Computed values

SevenNet-l3i5 (machine-learned potential) gives Hf2TaZr3N6 (R32) a compression modulus of 275 GPa. MACE-MPA-0+D3(BJ) (machine-learned potential) predicts that ordered K0.4Li0.6I (C2/m) ([001]–[010] shear strain: +5.4%) has an energy relative to the unstrained structure of 2.412 meV per atom and a σ_shear of 0.434 GPa.